Computed values

| Compound | Space group | Functional | Electronic permittivity by r2SCAN | observed |
|---|---|---|---|---|
| tetragonal Nb₉O₂₁(AsO₄) | I4̄, no. 82 | DFT-r2SCAN | 5.06 | - |
| ZnIn2SnO6 | R3 | DFT-r2SCAN | 4.36 | - |
| B-Ta₂O₅ | - | DFT-r2SCAN | 5.17 | Ta2O5 (phase not stated): electronic permittivity = 4.84 (refractive index squared) |
| tetragonal BaH(OH) | P4/nmm, no. 129 | DFT-r2SCAN | 3.51 | - |
| schiavinatoite (NbBO₄) | - | DFT-r2SCAN | 5.46 | - |
| monoclinic SiSeS | P2₁/c, no. 14 | DFT-r2SCAN | 4.95 | - |
| monoclinic InAl₂P₃ | Cc, no. 9 | DFT-r2SCAN | 7.99 | - |
| 2H-SiC | P6₃mc, no. 186 | DFT-r2SCAN | 6.59 | electronic permittivity = 6.84 (2H, along c) |
| orthorhombic Pd₂S₃ | Pmmn, no. 59 | DFT-r2SCAN | 9.83 | - |
| monoclinic Cs₂SnTe₂Se | C2/m, no. 12 | DFT-r2SCAN | 4.47 | - |
| monoclinic Sr₂Ti₃O₈ | C2/m, no. 12 | DFT-r2SCAN | 4.35 | - |
| rhombohedral Al₄C₃ | - | DFT-r2SCAN | 7.22 | - |
| monoclinic CuIn₂AsS₂ | Cm, no. 8 | DFT-r2SCAN | 10.53 | - |
| defect chalcopyrite HgGa₂Se₄ | I4̄, no. 82 | DFT-r2SCAN | 7.60 | - |
| tetragonal CuZn₂GaS₄ | I4̄2m, no. 121 | DFT-r2SCAN | 6.29 | - |
| hexagonal CsSmO₂ | P6₃/mmc, no. 194 | DFT-r2SCAN | 3.88 | - |
| triclinic Zn₃In₂O₆ | P1, no. 1 | DFT-r2SCAN | 4.39 | - |
| Zn2VIO7 | Pc | DFT-r2SCAN | 4.28 | - |
| Bi3InSe6 | R3m | DFT-r2SCAN | 13.88 | - |
| tetragonal ZnBeTe₂ | P4̄m2, no. 115 | DFT-r2SCAN | 7.35 | - |
| TlSbF6 | R-3 | DFT-r2SCAN | 2.51 | - |
| monoclinic BaAs₂ | Pc, no. 7 | DFT-r2SCAN | 11.32 | - |
| åkermanite (Ca₂MgSi₂O₇) | - | DFT-r2SCAN | 2.75 | - |
| wurtzite-stannite Cu₂CdSiS₄ | - | DFT-r2SCAN | 6.73 | - |